## Ti<sub>2</sub>ScSb (space group Cmcm, orthorhombic)
a learned potential, on slabs that it relaxed and DFT didn't results
area-weighted surface energy of the Wulff shape (MLIP-relaxed slabs, no DFT relaxation): 1.60 J/m²
percentage area of the dominant form in the equilibrium habit, from slabs optimised with a machine-learned interatomic potential and not DFT: 38 %
flatness of the Wulff polyhedron based on surface slabs relaxed only with a machine-learned force field: 1.31
equilibrium crystal shape (ECS) elongation from MLFF-relaxed slabs without DFT relaxation: 1.01
equilibrium morphology sphericity (slabs optimised by ML potential, not by DFT): 0.93

## NdTlTe<sub>4</sub> (space group P4/nbm, tetragonal), face: (0 0 1)
a learned potential, on slabs that it relaxed and DFT didn't results
area-weighted surface energy of the Wulff shape (MLIP-relaxed slabs, no DFT relaxation): 0.43 J/m²
percentage area of the dominant form in the equilibrium habit, from slabs optimised with a machine-learned interatomic potential and not DFT: 39 %
flatness of the Wulff polyhedron based on surface slabs relaxed only with a machine-learned force field: 1.75
equilibrium crystal shape (ECS) elongation from MLFF-relaxed slabs without DFT relaxation: 1
equilibrium morphology sphericity (slabs optimised by ML potential, not by DFT): 0.89
A({001})/A<sub>total</sub> in the Wulff construction (slabs relaxed by MLIP only, not DFT): 39 %

## AgSbTe2 (space group P4/mmm), face: (0 0 1)
a learned potential, on slabs that it relaxed and DFT didn't results
area-weighted surface energy of the Wulff shape (MLIP-relaxed slabs, no DFT relaxation): 0.40 J/m²
percentage area of the dominant form in the equilibrium habit, from slabs optimised with a machine-learned interatomic potential and not DFT: 24 %
flatness of the Wulff polyhedron based on surface slabs relaxed only with a machine-learned force field: 1.12
equilibrium crystal shape (ECS) elongation from MLFF-relaxed slabs without DFT relaxation: 1
equilibrium morphology sphericity (slabs optimised by ML potential, not by DFT): 0.95
A({001})/A<sub>total</sub> in the Wulff construction (slabs relaxed by MLIP only, not DFT): 24 %

## NaZrAsCl (space group P4/mmm), face: (0 0 1)
a learned potential, on slabs that it relaxed and DFT didn't results
area-weighted surface energy of the Wulff shape (MLIP-relaxed slabs, no DFT relaxation): 0.52 J/m²
percentage area of the dominant form in the equilibrium habit, from slabs optimised with a machine-learned interatomic potential and not DFT: 55 %
flatness of the Wulff polyhedron based on surface slabs relaxed only with a machine-learned force field: 1.63
equilibrium crystal shape (ECS) elongation from MLFF-relaxed slabs without DFT relaxation: 1
equilibrium morphology sphericity (slabs optimised by ML potential, not by DFT): 0.79
A({001})/A<sub>total</sub> in the Wulff construction (slabs relaxed by MLIP only, not DFT): 45 %

## NiNdSi<sub>2</sub> (space group Cmcm, orthorhombic), face: (0 1 0)
a learned potential, on slabs that it relaxed and DFT didn't results
area-weighted surface energy of the Wulff shape (MLIP-relaxed slabs, no DFT relaxation): 1.69 J/m²
percentage area of the dominant form in the equilibrium habit, from slabs optimised with a machine-learned interatomic potential and not DFT: 39 %
flatness of the Wulff polyhedron based on surface slabs relaxed only with a machine-learned force field: 1
equilibrium crystal shape (ECS) elongation from MLFF-relaxed slabs without DFT relaxation: 1.11
equilibrium morphology sphericity (slabs optimised by ML potential, not by DFT): 0.96
A({010})/A<sub>total</sub> in the Wulff construction (slabs relaxed by MLIP only, not DFT): 0.0 %

## strontium diazenide (space group I4/mmm, tetragonal)
a learned potential, on slabs that it relaxed and DFT didn't results
area-weighted surface energy of the Wulff shape (MLIP-relaxed slabs, no DFT relaxation): 0.64 J/m²
percentage area of the dominant form in the equilibrium habit, from slabs optimised with a machine-learned interatomic potential and not DFT: 69 %
flatness of the Wulff polyhedron based on surface slabs relaxed only with a machine-learned force field: 1
equilibrium crystal shape (ECS) elongation from MLFF-relaxed slabs without DFT relaxation: 1.19
equilibrium morphology sphericity (slabs optimised by ML potential, not by DFT): 0.81

## B3 zinc oxide
a learned potential, on slabs that it relaxed and DFT didn't results
area-weighted surface energy of the Wulff shape (MLIP-relaxed slabs, no DFT relaxation): 1.27 J/m²
percentage area of the dominant form in the equilibrium habit, from slabs optimised with a machine-learned interatomic potential and not DFT: 100 %
flatness of the Wulff polyhedron based on surface slabs relaxed only with a machine-learned force field: 1
equilibrium crystal shape (ECS) elongation from MLFF-relaxed slabs without DFT relaxation: 1
equilibrium morphology sphericity (slabs optimised by ML potential, not by DFT): 0.90

## HfPbS<sub>3</sub> (space group Pnma, orthorhombic)
a learned potential, on slabs that it relaxed and DFT didn't results
area-weighted surface energy of the Wulff shape (MLIP-relaxed slabs, no DFT relaxation): 0.40 J/m²
percentage area of the dominant form in the equilibrium habit, from slabs optimised with a machine-learned interatomic potential and not DFT: 39 %
flatness of the Wulff polyhedron based on surface slabs relaxed only with a machine-learned force field: 1.34
equilibrium crystal shape (ECS) elongation from MLFF-relaxed slabs without DFT relaxation: 1.71
equilibrium morphology sphericity (slabs optimised by ML potential, not by DFT): 0.83

## ScAl3C3 (space group P63/mmc)
a learned potential, on slabs that it relaxed and DFT didn't results
area-weighted surface energy of the Wulff shape (MLIP-relaxed slabs, no DFT relaxation): 2.47 J/m²
percentage area of the dominant form in the equilibrium habit, from slabs optimised with a machine-learned interatomic potential and not DFT: 64 %
flatness of the Wulff polyhedron based on surface slabs relaxed only with a machine-learned force field: 1.04
equilibrium crystal shape (ECS) elongation from MLFF-relaxed slabs without DFT relaxation: 1
equilibrium morphology sphericity (slabs optimised by ML potential, not by DFT): 0.92

## aluminum carbide (space group Fd-3m, cubic)
a learned potential, on slabs that it relaxed and DFT didn't results
area-weighted surface energy of the Wulff shape (MLIP-relaxed slabs, no DFT relaxation): 2.46 J/m²
percentage area of the dominant form in the equilibrium habit, from slabs optimised with a machine-learned interatomic potential and not DFT: 74 %
flatness of the Wulff polyhedron based on surface slabs relaxed only with a machine-learned force field: 1
equilibrium crystal shape (ECS) elongation from MLFF-relaxed slabs without DFT relaxation: 1
equilibrium morphology sphericity (slabs optimised by ML potential, not by DFT): 0.95

## Ir<sub>5</sub>Ca<sub>2</sub>B<sub>2</sub>As (space group P4/mbm, tetragonal)
a learned potential, on slabs that it relaxed and DFT didn't results
area-weighted surface energy of the Wulff shape (MLIP-relaxed slabs, no DFT relaxation): 1.76 J/m²
percentage area of the dominant form in the equilibrium habit, from slabs optimised with a machine-learned interatomic potential and not DFT: 35 %
flatness of the Wulff polyhedron based on surface slabs relaxed only with a machine-learned force field: 1.13
equilibrium crystal shape (ECS) elongation from MLFF-relaxed slabs without DFT relaxation: 1
equilibrium morphology sphericity (slabs optimised by ML potential, not by DFT): 0.95

## EuSiF (space group R-3m, rhombohedral)
a learned potential, on slabs that it relaxed and DFT didn't results
area-weighted surface energy of the Wulff shape (MLIP-relaxed slabs, no DFT relaxation): 0.64 J/m²
percentage area of the dominant form in the equilibrium habit, from slabs optimised with a machine-learned interatomic potential and not DFT: 35 %
flatness of the Wulff polyhedron based on surface slabs relaxed only with a machine-learned force field: 1.46
equilibrium crystal shape (ECS) elongation from MLFF-relaxed slabs without DFT relaxation: 1
equilibrium morphology sphericity (slabs optimised by ML potential, not by DFT): 0.90

## scandium niobate (space group I4<sub>1</sub>md, tetragonal)
a learned potential, on slabs that it relaxed and DFT didn't results
area-weighted surface energy of the Wulff shape (MLIP-relaxed slabs, no DFT relaxation): 1.17 J/m²
percentage area of the dominant form in the equilibrium habit, from slabs optimised with a machine-learned interatomic potential and not DFT: 66 %
flatness of the Wulff polyhedron based on surface slabs relaxed only with a machine-learned force field: 1
equilibrium crystal shape (ECS) elongation from MLFF-relaxed slabs without DFT relaxation: 1.97
equilibrium morphology sphericity (slabs optimised by ML potential, not by DFT): 0.85

## Sr<sub>2</sub>H<sub>3</sub>I (space group P-3m1, trigonal), face: (0 0 1)
a learned potential, on slabs that it relaxed and DFT didn't results
area-weighted surface energy of the Wulff shape (MLIP-relaxed slabs, no DFT relaxation): 0.46 J/m²
percentage area of the dominant form in the equilibrium habit, from slabs optimised with a machine-learned interatomic potential and not DFT: 69 %
flatness of the Wulff polyhedron based on surface slabs relaxed only with a machine-learned force field: 1
equilibrium crystal shape (ECS) elongation from MLFF-relaxed slabs without DFT relaxation: 1.07
equilibrium morphology sphericity (slabs optimised by ML potential, not by DFT): 0.89
A({001})/A<sub>total</sub> in the Wulff construction (slabs relaxed by MLIP only, not DFT): 14 %

## Ag2PtO2 (space group P-3m1), face: (0 0 1)
a learned potential, on slabs that it relaxed and DFT didn't results
area-weighted surface energy of the Wulff shape (MLIP-relaxed slabs, no DFT relaxation): 0.43 J/m²
percentage area of the dominant form in the equilibrium habit, from slabs optimised with a machine-learned interatomic potential and not DFT: 69 %
flatness of the Wulff polyhedron based on surface slabs relaxed only with a machine-learned force field: 1
equilibrium crystal shape (ECS) elongation from MLFF-relaxed slabs without DFT relaxation: 1.41
equilibrium morphology sphericity (slabs optimised by ML potential, not by DFT): 0.88
A({001})/A<sub>total</sub> in the Wulff construction (slabs relaxed by MLIP only, not DFT): 15 %

## PbSb2O6 (space group P-31m)
a learned potential, on slabs that it relaxed and DFT didn't results
area-weighted surface energy of the Wulff shape (MLIP-relaxed slabs, no DFT relaxation): 0.89 J/m²
percentage area of the dominant form in the equilibrium habit, from slabs optimised with a machine-learned interatomic potential and not DFT: 33 %
flatness of the Wulff polyhedron based on surface slabs relaxed only with a machine-learned force field: 2.04
equilibrium crystal shape (ECS) elongation from MLFF-relaxed slabs without DFT relaxation: 1
equilibrium morphology sphericity (slabs optimised by ML potential, not by DFT): 0.88

## CaIrO3-type sodium nickel fluoride
a learned potential, on slabs that it relaxed and DFT didn't results
area-weighted surface energy of the Wulff shape (MLIP-relaxed slabs, no DFT relaxation): 0.67 J/m²
percentage area of the dominant form in the equilibrium habit, from slabs optimised with a machine-learned interatomic potential and not DFT: 45 %
flatness of the Wulff polyhedron based on surface slabs relaxed only with a machine-learned force field: 1.08
equilibrium crystal shape (ECS) elongation from MLFF-relaxed slabs without DFT relaxation: 1.14
equilibrium morphology sphericity (slabs optimised by ML potential, not by DFT): 0.89

## BaPtF6 (space group R-3)
a learned potential, on slabs that it relaxed and DFT didn't results
area-weighted surface energy of the Wulff shape (MLIP-relaxed slabs, no DFT relaxation): 0.45 J/m²
percentage area of the dominant form in the equilibrium habit, from slabs optimised with a machine-learned interatomic potential and not DFT: 77 %
flatness of the Wulff polyhedron based on surface slabs relaxed only with a machine-learned force field: 1
equilibrium crystal shape (ECS) elongation from MLFF-relaxed slabs without DFT relaxation: 2.88
equilibrium morphology sphericity (slabs optimised by ML potential, not by DFT): 0.81

## Zn<sub>2</sub>Pr<sub>4</sub>P<sub>2</sub>O<sub>5</sub> (space group R-3m, rhombohedral), face: (1 0 15)
a learned potential, on slabs that it relaxed and DFT didn't results
area-weighted surface energy of the Wulff shape (MLIP-relaxed slabs, no DFT relaxation): 0.94 J/m²
percentage area of the dominant form in the equilibrium habit, from slabs optimised with a machine-learned interatomic potential and not DFT: 42 %
flatness of the Wulff polyhedron based on surface slabs relaxed only with a machine-learned force field: 1.83
equilibrium crystal shape (ECS) elongation from MLFF-relaxed slabs without DFT relaxation: 1
equilibrium morphology sphericity (slabs optimised by ML potential, not by DFT): 0.85

## Mg<sub>3</sub>Li<sub>2</sub>F<sub>8</sub> (space group C2/m, monoclinic)
a learned potential, on slabs that it relaxed and DFT didn't results
area-weighted surface energy of the Wulff shape (MLIP-relaxed slabs, no DFT relaxation): 0.57 J/m²
percentage area of the dominant form in the equilibrium habit, from slabs optimised with a machine-learned interatomic potential and not DFT: 45 %
flatness of the Wulff polyhedron based on surface slabs relaxed only with a machine-learned force field: 1.97
equilibrium crystal shape (ECS) elongation from MLFF-relaxed slabs without DFT relaxation: 1.05
equilibrium morphology sphericity (slabs optimised by ML potential, not by DFT): 0.84

## SnZr<sub>2</sub>PdTe<sub>2</sub> (space group P-4m2, tetragonal)
a learned potential, on slabs that it relaxed and DFT didn't results
area-weighted surface energy of the Wulff shape (MLIP-relaxed slabs, no DFT relaxation): 0.92 J/m²
percentage area of the dominant form in the equilibrium habit, from slabs optimised with a machine-learned interatomic potential and not DFT: 39 %
flatness of the Wulff polyhedron based on surface slabs relaxed only with a machine-learned force field: 1.56
equilibrium crystal shape (ECS) elongation from MLFF-relaxed slabs without DFT relaxation: 1
equilibrium morphology sphericity (slabs optimised by ML potential, not by DFT): 0.88

## α-CaAlF5 (space group C2/c)
a learned potential, on slabs that it relaxed and DFT didn't results
area-weighted surface energy of the Wulff shape (MLIP-relaxed slabs, no DFT relaxation): 0.64 J/m²
percentage area of the dominant form in the equilibrium habit, from slabs optimised with a machine-learned interatomic potential and not DFT: 56 %
flatness of the Wulff polyhedron based on surface slabs relaxed only with a machine-learned force field: 1.31
equilibrium crystal shape (ECS) elongation from MLFF-relaxed slabs without DFT relaxation: 1.29
equilibrium morphology sphericity (slabs optimised by ML potential, not by DFT): 0.86

## GdLiOSe (space group P4/nmm, tetragonal), face: (0 0 1)
a learned potential, on slabs that it relaxed and DFT didn't results
area-weighted surface energy of the Wulff shape (MLIP-relaxed slabs, no DFT relaxation): 0.83 J/m²
percentage area of the dominant form in the equilibrium habit, from slabs optimised with a machine-learned interatomic potential and not DFT: 93 %
flatness of the Wulff polyhedron based on surface slabs relaxed only with a machine-learned force field: 1.26
equilibrium crystal shape (ECS) elongation from MLFF-relaxed slabs without DFT relaxation: 1
equilibrium morphology sphericity (slabs optimised by ML potential, not by DFT): 0.86
A({001})/A<sub>total</sub> in the Wulff construction (slabs relaxed by MLIP only, not DFT): 3 %

## EuMgF4 (space group Cmc21)
a learned potential, on slabs that it relaxed and DFT didn't results
area-weighted surface energy of the Wulff shape (MLIP-relaxed slabs, no DFT relaxation): 0.70 J/m²
percentage area of the dominant form in the equilibrium habit, from slabs optimised with a machine-learned interatomic potential and not DFT: 30 %
flatness of the Wulff polyhedron based on surface slabs relaxed only with a machine-learned force field: 1.48
equilibrium crystal shape (ECS) elongation from MLFF-relaxed slabs without DFT relaxation: 1.11
equilibrium morphology sphericity (slabs optimised by ML potential, not by DFT): 0.89